Task: estimate the r²SCAN + SOC result for electrons in BaSi [Cmcm] (remark: The undoped crystal's own electrons and holes change the coefficient by 10 μV/K or more up to 10²¹ per cm³ at 300 K, up to 10²¹ at 600 K and up to 10²¹ at 900 K, and the second set's often at heavier doping and lower temperature too. Those values hang on the overlap, and on giving electrons and holes the same relaxation time. r2SCAN can close a real gap. HSE06 gives these bands no gap).
Answer: Seebeck coefficient at 900 K and a carrier concentration of 1e+18 cm⁻³ -7 uV/K, Seebeck coefficient at 900 K and a carrier concentration of 1e+19 cm⁻³ -7 uV/K, Seebeck coefficient at 900 K and a carrier concentration of 1e+20 cm⁻³ -10 uV/K and Seebeck coefficient at 900 K and a carrier concentration of 1e+21 cm⁻³ -39 uV/K

Task: estimate the r²SCAN + SOC result for mobile electrons in CaSr4S5 [I4/mmm].
Answer: Seebeck coefficient at 900 K and a carrier concentration of 1e+18 cm⁻³ -634 uV/K, Seebeck coefficient at 900 K and a carrier concentration of 1e+19 cm⁻³ -436 uV/K, Seebeck coefficient at 900 K and a carrier concentration of 1e+20 cm⁻³ -242 uV/K and Seebeck coefficient at 900 K and a carrier concentration of 1e+21 cm⁻³ -85 uV/K

Q: What does HSE06 + SOC give for electrons in Bi3O4F [R-3m]?
A: The Seebeck coefficient at 900 K and a carrier concentration of 1e+18 cm⁻³ is -764 uV/K, the Seebeck coefficient at 900 K and a carrier concentration of 1e+19 cm⁻³ is -566 uV/K, the Seebeck coefficient at 900 K and a carrier concentration of 1e+20 cm⁻³ is -368 uV/K and the Seebeck coefficient at 900 K and a carrier concentration of 1e+21 cm⁻³ is -174 uV/K.

Q: What does HSE06 + SOC give for holes in YMgCuP2 [P3m1]?
A: The Seebeck coefficient at 900 K and a carrier concentration of 1e+18 cm⁻³ is 305 uV/K, the Seebeck coefficient at 900 K and a carrier concentration of 1e+19 cm⁻³ is 376 uV/K, the Seebeck coefficient at 900 K and a carrier concentration of 1e+20 cm⁻³ is 198 uV/K and the Seebeck coefficient at 900 K and a carrier concentration of 1e+21 cm⁻³ is 80 uV/K.

Task: estimate the HSE06 + SOC result for mobile electrons in PtRb2F6 [P-3m1] (remark: The electrons are so heavy that they may hop rather than move in bands, which the calculation assumes).
Answer: Seebeck coefficient at 900 K and a carrier concentration of 1e+18 cm⁻³ -841 uV/K, Seebeck coefficient at 900 K and a carrier concentration of 1e+19 cm⁻³ -643 uV/K, Seebeck coefficient at 900 K and a carrier concentration of 1e+20 cm⁻³ -444 uV/K and Seebeck coefficient at 900 K and a carrier concentration of 1e+21 cm⁻³ -243 uV/K

Task: estimate the HSE06 + SOC result for electrons in WMoSe4 [P-3m1].
Answer: Seebeck coefficient at 900 K and a carrier concentration of 1e+18 cm⁻³ -722 uV/K, Seebeck coefficient at 900 K and a carrier concentration of 1e+19 cm⁻³ -532 uV/K, Seebeck coefficient at 900 K and a carrier concentration of 1e+20 cm⁻³ -335 uV/K and Seebeck coefficient at 900 K and a carrier concentration of 1e+21 cm⁻³ -152 uV/K

Task: estimate the HSE06 + SOC result for positive charge carriers (holes) in Ag2BaSiSeS3 [P1].
Answer: Seebeck coefficient at 900 K and a carrier concentration of 1e+18 cm⁻³ 534 uV/K, Seebeck coefficient at 900 K and a carrier concentration of 1e+19 cm⁻³ 338 uV/K and Seebeck coefficient at 900 K and a carrier concentration of 1e+20 cm⁻³ 157 uV/K

Q: What does HSE06 + SOC give for electrons in C4H7ClN2Na2O4S [Imma]?
A: The Seebeck coefficient at 900 K and a carrier concentration of 1e+18 cm⁻³ is -709 uV/K, the Seebeck coefficient at 900 K and a carrier concentration of 1e+19 cm⁻³ is -511 uV/K, the Seebeck coefficient at 900 K and a carrier concentration of 1e+20 cm⁻³ is -312 uV/K and the Seebeck coefficient at 900 K and a carrier concentration of 1e+21 cm⁻³ is -114 uV/K.

Q: What does HSE06 + SOC give for holes in Tl3V5O14 [P31m]?
A: The Seebeck coefficient at 900 K and a carrier concentration of 1e+18 cm⁻³ is 770 uV/K, the Seebeck coefficient at 900 K and a carrier concentration of 1e+19 cm⁻³ is 571 uV/K, the Seebeck coefficient at 900 K and a carrier concentration of 1e+20 cm⁻³ is 372 uV/K and the Seebeck coefficient at 900 K and a carrier concentration of 1e+21 cm⁻³ is 171 uV/K.

Q: What does HSE06 + SOC give for positive charge carriers (holes) in Cd2Hg2MgSe5 [I-4m2]?
A: The Seebeck coefficient at 900 K and a carrier concentration of 1e+18 cm⁻³ is 547 uV/K, the Seebeck coefficient at 900 K and a carrier concentration of 1e+19 cm⁻³ is 466 uV/K, the Seebeck coefficient at 900 K and a carrier concentration of 1e+20 cm⁻³ is 274 uV/K and the Seebeck coefficient at 900 K and a carrier concentration of 1e+21 cm⁻³ is 108 uV/K.

Task: estimate the r²SCAN + SOC result for positive charge carriers (holes) in NbSe2Br2 [C2/m] (remark: The undoped crystal's own electrons and holes change the coefficient by 10 μV/K or more up to 10¹⁹ per cm³ at 900 K, and the second set's often at heavier doping and lower temperature too. Those values, of which some even have their sign reversed, hang on the gap, and on giving electrons and holes the same relaxation time. r2SCAN usually makes a gap too narrow. HSE06 gives these bands a gap of 1.73 eV).
Answer: Seebeck coefficient at 900 K and a carrier concentration of 1e+18 cm⁻³ -105 uV/K, Seebeck coefficient at 900 K and a carrier concentration of 1e+19 cm⁻³ 499 uV/K, Seebeck coefficient at 900 K and a carrier concentration of 1e+20 cm⁻³ 346 uV/K and Seebeck coefficient at 900 K and a carrier concentration of 1e+21 cm⁻³ 146 uV/K

Task: estimate the r²SCAN + SOC result for holes in AgBi2Se3Cl [P21/m] (remark: The undoped crystal's own electrons and holes change the coefficient by 10 μV/K or more up to 10¹⁸ per cm³ at 600 K and up to 10¹⁹ at 900 K, and the second set's often at heavier doping and lower temperature too. Those values hang on the gap, and on giving electrons and holes the same relaxation time. r2SCAN usually makes a gap too narrow. HSE06 gives these bands a gap of 0.81 eV).
Answer: Seebeck coefficient at 900 K and a carrier concentration of 1e+18 cm⁻³ 87 uV/K, Seebeck coefficient at 900 K and a carrier concentration of 1e+19 cm⁻³ 293 uV/K, Seebeck coefficient at 900 K and a carrier concentration of 1e+20 cm⁻³ 342 uV/K and Seebeck coefficient at 900 K and a carrier concentration of 1e+21 cm⁻³ 151 uV/K

Task: estimate the r²SCAN + SOC result for electrons in Sr2Sc2(B2O5)(BO3)2 [P-1] (remark: The electrons are so heavy that they may hop rather than move in bands, which the calculation assumes).
Answer: Seebeck coefficient at 900 K and a carrier concentration of 1e+18 cm⁻³ -839 uV/K, Seebeck coefficient at 900 K and a carrier concentration of 1e+19 cm⁻³ -641 uV/K, Seebeck coefficient at 900 K and a carrier concentration of 1e+20 cm⁻³ -443 uV/K and Seebeck coefficient at 900 K and a carrier concentration of 1e+21 cm⁻³ -247 uV/K

Task: estimate the r²SCAN + SOC result for mobile electrons in GaInBa2O5 [Imma].
Answer: Seebeck coefficient at 900 K and a carrier concentration of 1e+18 cm⁻³ -477 uV/K, Seebeck coefficient at 900 K and a carrier concentration of 1e+19 cm⁻³ -282 uV/K and Seebeck coefficient at 900 K and a carrier concentration of 1e+20 cm⁻³ -114 uV/K

Q: What does HSE06 + SOC give for positive charge carriers (holes) in BaMgSe2O8 [R-3] (remark: The holes are so heavy that they may hop rather than move in bands, which the calculation assumes)?
A: The Seebeck coefficient at 900 K and a carrier concentration of 1e+18 cm⁻³ is 886 uV/K, the Seebeck coefficient at 900 K and a carrier concentration of 1e+19 cm⁻³ is 688 uV/K, the Seebeck coefficient at 900 K and a carrier concentration of 1e+20 cm⁻³ is 490 uV/K and the Seebeck coefficient at 900 K and a carrier concentration of 1e+21 cm⁻³ is 293 uV/K.

Q: What does HSE06 + SOC give for positive charge carriers (holes) in CdMgSeS [P3m1]?
A: The Seebeck coefficient at 900 K and a carrier concentration of 1e+18 cm⁻³ is 647 uV/K, the Seebeck coefficient at 900 K and a carrier concentration of 1e+19 cm⁻³ is 449 uV/K, the Seebeck coefficient at 900 K and a carrier concentration of 1e+20 cm⁻³ is 259 uV/K and the Seebeck coefficient at 900 K and a carrier concentration of 1e+21 cm⁻³ is 116 uV/K.

Task: estimate the HSE06 + SOC result for positive charge carriers (holes) in Rb2Se2 [P-62m].
Answer: Seebeck coefficient at 900 K and a carrier concentration of 1e+18 cm⁻³ 786 uV/K, Seebeck coefficient at 900 K and a carrier concentration of 1e+19 cm⁻³ 588 uV/K, Seebeck coefficient at 900 K and a carrier concentration of 1e+20 cm⁻³ 391 uV/K and Seebeck coefficient at 900 K and a carrier concentration of 1e+21 cm⁻³ 200 uV/K

Task: estimate the HSE06 + SOC result for mobile electrons in Al3InSb4 [P-43m].
Answer: Seebeck coefficient at 900 K and a carrier concentration of 1e+18 cm⁻³ -608 uV/K, Seebeck coefficient at 900 K and a carrier concentration of 1e+19 cm⁻³ -415 uV/K, Seebeck coefficient at 900 K and a carrier concentration of 1e+20 cm⁻³ -252 uV/K and Seebeck coefficient at 900 K and a carrier concentration of 1e+21 cm⁻³ -135 uV/K

Q: What does r²SCAN + SOC give for positive charge carriers (holes) in AlYSr2S5 [Cmc2_1]?
A: The Seebeck coefficient at 900 K and a carrier concentration of 1e+18 cm⁻³ is 715 uV/K, the Seebeck coefficient at 900 K and a carrier concentration of 1e+19 cm⁻³ is 517 uV/K, the Seebeck coefficient at 900 K and a carrier concentration of 1e+20 cm⁻³ is 323 uV/K and the Seebeck coefficient at 900 K and a carrier concentration of 1e+21 cm⁻³ is 159 uV/K.

Task: estimate the HSE06 + SOC result for positive charge carriers (holes) in SnSb2Te4 [R-3m].
Answer: Seebeck coefficient at 900 K and a carrier concentration of 1e+18 cm⁻³ 99 uV/K, Seebeck coefficient at 900 K and a carrier concentration of 1e+19 cm⁻³ 202 uV/K, Seebeck coefficient at 900 K and a carrier concentration of 1e+20 cm⁻³ 235 uV/K and Seebeck coefficient at 900 K and a carrier concentration of 1e+21 cm⁻³ 89 uV/K

Q: What does HSE06 + SOC give for mobile electrons in BaSrSe2O6 [R-3]?
A: The Seebeck coefficient at 900 K and a carrier concentration of 1e+18 cm⁻³ is -801 uV/K, the Seebeck coefficient at 900 K and a carrier concentration of 1e+19 cm⁻³ is -602 uV/K, the Seebeck coefficient at 900 K and a carrier concentration of 1e+20 cm⁻³ is -404 uV/K and the Seebeck coefficient at 900 K and a carrier concentration of 1e+21 cm⁻³ is -203 uV/K.

Task: estimate the HSE06 + SOC result for positive charge carriers (holes) in 1T-HfSe2.
Answer: Seebeck coefficient at 900 K and a carrier concentration of 1e+18 cm⁻³ 461 uV/K, Seebeck coefficient at 900 K and a carrier concentration of 1e+19 cm⁻³ 424 uV/K, Seebeck coefficient at 900 K and a carrier concentration of 1e+20 cm⁻³ 237 uV/K and Seebeck coefficient at 900 K and a carrier concentration of 1e+21 cm⁻³ 85 uV/K

Q: What does r²SCAN + SOC give for positive charge carriers (holes) in TlHP2O7 [P2_1/c] (remark: The holes are so heavy that they may hop rather than move in bands, which the calculation assumes)?
A: The Seebeck coefficient at 900 K and a carrier concentration of 1e+18 cm⁻³ is 819 uV/K, the Seebeck coefficient at 900 K and a carrier concentration of 1e+19 cm⁻³ is 621 uV/K, the Seebeck coefficient at 900 K and a carrier concentration of 1e+20 cm⁻³ is 422 uV/K and the Seebeck coefficient at 900 K and a carrier concentration of 1e+21 cm⁻³ is 220 uV/K.

Task: estimate the r²SCAN + SOC result for electrons in BiInS2 [C2/m] (remark: The undoped crystal's own electrons and holes change the coefficient by 10 μV/K or more up to 10²⁰ per cm³ at 300 K, up to 10²⁰ at 600 K and up to 10²¹ at 900 K, and the second set's often at heavier doping and lower temperature too. Those values, of which some even have their sign reversed, hang on the overlap, and on giving electrons and holes the same relaxation time. r2SCAN can close a real gap. HSE06 gives these bands no gap).
Answer: Seebeck coefficient at 900 K and a carrier concentration of 1e+18 cm⁻³ 13 uV/K, Seebeck coefficient at 900 K and a carrier concentration of 1e+19 cm⁻³ 12 uV/K, Seebeck coefficient at 900 K and a carrier concentration of 1e+20 cm⁻³ 0 uV/K and Seebeck coefficient at 900 K and a carrier concentration of 1e+21 cm⁻³ -66 uV/K

Q: What does HSE06 + SOC give for mobile electrons in Sn2GeF8 [C2/m]?
A: The Seebeck coefficient at 900 K and a carrier concentration of 1e+18 cm⁻³ is -760 uV/K, the Seebeck coefficient at 900 K and a carrier concentration of 1e+19 cm⁻³ is -562 uV/K, the Seebeck coefficient at 900 K and a carrier concentration of 1e+20 cm⁻³ is -364 uV/K and the Seebeck coefficient at 900 K and a carrier concentration of 1e+21 cm⁻³ is -170 uV/K.

Q: What does r²SCAN + SOC give for holes in Mg3SeS2 [Immm]?
A: The Seebeck coefficient at 900 K and a carrier concentration of 1e+18 cm⁻³ is 722 uV/K, the Seebeck coefficient at 900 K and a carrier concentration of 1e+19 cm⁻³ is 524 uV/K, the Seebeck coefficient at 900 K and a carrier concentration of 1e+20 cm⁻³ is 328 uV/K and the Seebeck coefficient at 900 K and a carrier concentration of 1e+21 cm⁻³ is 154 uV/K.

Task: estimate the HSE06 + SOC result for mobile electrons in AlTlO2 [Fd-3m].
Answer: Seebeck coefficient at 900 K and a carrier concentration of 1e+18 cm⁻³ -604 uV/K, Seebeck coefficient at 900 K and a carrier concentration of 1e+19 cm⁻³ -410 uV/K, Seebeck coefficient at 900 K and a carrier concentration of 1e+20 cm⁻³ -247 uV/K and Seebeck coefficient at 900 K and a carrier concentration of 1e+21 cm⁻³ -161 uV/K

Task: estimate the r²SCAN + SOC result for mobile electrons in BiS2 [C2/m] (remark: The undoped crystal's own electrons and holes change the coefficient by 10 μV/K or more up to 10¹⁸ per cm³ at 900 K, and the second set's often at heavier doping and lower temperature too. Those values hang on the gap, and on giving electrons and holes the same relaxation time. r2SCAN usually makes a gap too narrow. HSE06 gives these bands a gap of 1.23 eV).
Answer: Seebeck coefficient at 900 K and a carrier concentration of 1e+18 cm⁻³ -369 uV/K, Seebeck coefficient at 900 K and a carrier concentration of 1e+19 cm⁻³ -451 uV/K, Seebeck coefficient at 900 K and a carrier concentration of 1e+20 cm⁻³ -270 uV/K and Seebeck coefficient at 900 K and a carrier concentration of 1e+21 cm⁻³ -113 uV/K

Q: What does HSE06 + SOC give for positive charge carriers (holes) in Li5NCl2 [R-3m]?
A: The Seebeck coefficient at 900 K and a carrier concentration of 1e+18 cm⁻³ is 723 uV/K, the Seebeck coefficient at 900 K and a carrier concentration of 1e+19 cm⁻³ is 525 uV/K, the Seebeck coefficient at 900 K and a carrier concentration of 1e+20 cm⁻³ is 327 uV/K and the Seebeck coefficient at 900 K and a carrier concentration of 1e+21 cm⁻³ is 132 uV/K.

Task: estimate the r²SCAN + SOC result for mobile electrons in tetragonal Cu2BaS2 (remark: The undoped crystal's own electrons and holes change the coefficient by 10 μV/K or more up to 10¹⁹ per cm³ at 900 K, and the second set's often at heavier doping and lower temperature too. Those values hang on the gap, and on giving electrons and holes the same relaxation time. r2SCAN usually makes a gap too narrow. HSE06 gives these bands a gap of 1.45 eV).
Answer: Seebeck coefficient at 900 K and a carrier concentration of 1e+18 cm⁻³ -333 uV/K, Seebeck coefficient at 900 K and a carrier concentration of 1e+19 cm⁻³ -356 uV/K, Seebeck coefficient at 900 K and a carrier concentration of 1e+20 cm⁻³ -189 uV/K and Seebeck coefficient at 900 K and a carrier concentration of 1e+21 cm⁻³ -55 uV/K

Q: What does r²SCAN + SOC give for electrons in SnGe3Te4 [Pmn21] (remark: The undoped crystal's own electrons and holes change the coefficient by 10 μV/K or more up to 10¹⁸ per cm³ at 600 K and up to 10¹⁹ at 900 K, and the second set's often at heavier doping and lower temperature too. Those values, of which some even have their sign reversed, hang on the gap, and on giving electrons and holes the same relaxation time. r2SCAN usually makes a gap too narrow. HSE06 gives these bands a gap of 0.64 eV)?
A: The Seebeck coefficient at 900 K and a carrier concentration of 1e+18 cm⁻³ is 98 uV/K, the Seebeck coefficient at 900 K and a carrier concentration of 1e+19 cm⁻³ is -161 uV/K, the Seebeck coefficient at 900 K and a carrier concentration of 1e+20 cm⁻³ is -339 uV/K and the Seebeck coefficient at 900 K and a carrier concentration of 1e+21 cm⁻³ is -178 uV/K.

Q: What does r²SCAN + SOC give for positive charge carriers (holes) in YP7 [P2_1/c] (remark: The undoped crystal's own electrons and holes change the coefficient by 10 μV/K or more up to 10¹⁸ per cm³ at 600 K and up to 10¹⁹ at 900 K, and the second set's often at heavier doping and lower temperature too. Those values, of which some even have their sign reversed, hang on the gap, and on giving electrons and holes the same relaxation time. r2SCAN usually makes a gap too narrow. HSE06 gives these bands a gap of 1.14 eV)?
A: The Seebeck coefficient at 900 K and a carrier concentration of 1e+18 cm⁻³ is -16 uV/K, the Seebeck coefficient at 900 K and a carrier concentration of 1e+19 cm⁻³ is 391 uV/K, the Seebeck coefficient at 900 K and a carrier concentration of 1e+20 cm⁻³ is 310 uV/K and the Seebeck coefficient at 900 K and a carrier concentration of 1e+21 cm⁻³ is 124 uV/K.